First-principles data

Q: What does r²SCAN give for AgAl$_{16}$O$_{40}$Ti$_{7}$ (Fmm2)?
A: The crystal density is 3.84 g cm⁻³, the ΔE vs. competing phases is 58 meV atom⁻¹ and the crystal binding energy relative to isolated atoms is 6.34 eV per atom.

Experimentally, HgSe (F-43m) has a density of 8.239 g/cm³ (tiemannite, X-ray) and a cohesive energy of 344 kJ/mol (heats of formation).
Task: estimate the r2SCAN+rVV10 result for tiemannite (mercuric selenide).
Answer: crystal density 8.00 g cm⁻³, ΔE vs. competing phases 24 meV atom⁻¹, crystal binding energy relative to isolated atoms 1.95 eV per atom and density of states at the Fermi energy 0.01 per eV per atom

Q: What does r²SCAN give for thallium gallium telluride (TlGaTe$_{2}$) (I4/mcm)?
A: The crystal density is 6.92 g cm⁻³, the ΔE vs. competing phases is -68 meV atom⁻¹ and the crystal binding energy relative to isolated atoms is 2.82 eV per atom.

Q: What does r²SCAN give for Bi$_{2}$MgO$_{6}$Sn (R3)?
A: The crystal density is 8.17 g cm⁻³, the ΔE vs. competing phases is 31 meV atom⁻¹ and the crystal binding energy relative to isolated atoms is 4.44 eV per atom.

Task: estimate the r2SCAN+rVV10 result for BaAg2Mn(AsO4)2 (P-3).
Answer: crystal density 5.94 g cm⁻³, ΔE vs. competing phases 80 meV atom⁻¹ and crystal binding energy relative to isolated atoms 4.56 eV per atom

Task: estimate the r²SCAN result for murdochite-type MnNi$_{6}$O$_{8}$.
Answer: crystal density 6.24 g cm⁻³, ΔE vs. competing phases 7 meV atom⁻¹ and crystal binding energy relative to isolated atoms 4.94 eV per atom

Task: estimate the r²SCAN result for PdCrW2O8 (Cmmm).
Answer: crystal density 8.14 g cm⁻³, ΔE vs. competing phases 180 meV atom⁻¹, crystal binding energy relative to isolated atoms 5.78 eV per atom and density of states at the Fermi energy 0.06 per eV per atom

Q: What does r²SCAN give for cubic PbHfO3 (Pm-3m)?
A: The crystal density is 10.21 g cm⁻³ and the crystal binding energy relative to isolated atoms is 6.26 eV per atom.

Q: What does DFT-LDA give for Si$_{3}$Y$_{4}$ (I$\bar{4}$3d)?
A: The crystal density is 4.59 g cm⁻³, the ΔE vs. competing phases is 45 meV atom⁻¹ and the density of states at the Fermi energy is 0.11 per eV per atom.

Task: estimate the r²SCAN result for GeHf$_{3}$ (Pm$\bar{3}$m).
Answer: crystal density 12.82 g cm⁻³, ΔE vs. competing phases 265 meV atom⁻¹, crystal binding energy relative to isolated atoms 6.01 eV per atom and density of states at the Fermi energy 0.58 per eV per atom

Task: estimate the r²SCAN result for ZrVAl (Amm2).
Answer: crystal density 5.31 g cm⁻³, ΔE vs. competing phases 61 meV atom⁻¹, crystal binding energy relative to isolated atoms 4.97 eV per atom and density of states at the Fermi energy 0.73 per eV per atom

Q: What does r²SCAN give for AuMgZn$_{2}$ (Fm$\bar{3}$m)?
A: The crystal density is 9.33 g cm⁻³, the ΔE vs. competing phases is 87 meV atom⁻¹, the crystal binding energy relative to isolated atoms is 2.25 eV per atom and the density of states at the Fermi energy is 0.19 per eV per atom.